DFT results

Formula; Theory; Remark; z(Sn) − z(top atoms of clean surface) [angstrom]; Sn displacement from the ideal lattice site [angstrom]; Sn–Ti nearest-neighbour distance [angstrom]; Partial charge on Sn from Bader analysis [e]; Maximum host-atom displacement [angstrom]
Sn in place of one Ti atom in the top plane of the Ti(0001) surface; rev-vdW-DF2; magnetic, but relaxed without spin; 0.54; 0.54; 2.96; -1.21; 0.11